Calculated properties

Cu6AgGa6(010) surface in Immm by r²SCAN => surface formation energy 1.0 J/m²
ordered Cd0.75Zn0.25Se(110) surface in I-42m by r2SCAN+rVV10 => surface formation energy 0.5 J/m²